We ran PET-MAD-S 1.6 (machine-learned potential) on Ga4In6P6SbAs3 in Pm, No. 6 and found that its G_Hill is 32.26 GPa, its VRH Young's modulus is 82.57 GPa, its highest Γ-point phonon frequency of the simulation cell is 353.6 cm⁻¹ and its excess enthalpy over a mechanical mixture of Cm In3Ga2P3As2 and Cm In3Ga2P3Sb2 is -2.976 meV atom⁻¹.
We ran DFT (PBEsol) on a P_C center (site 4 of 6) in MoSiC2 in P3m1, No. 156 (1 in 24) and found that its a-axis length is 3.096 Å, its lattice parameter c is 16.84 Å, its average nearest-neighbor distance at the 4-coordinate dopant site is 2.335 Å and its volumetric strain based on volume per atom is 1.592 %.